Al₂Mg₅ [C2/m] was studied in GGA-PBE, where its mean Al–neighbor distance (10 nearest neighbors) equals 2.977 angstrom.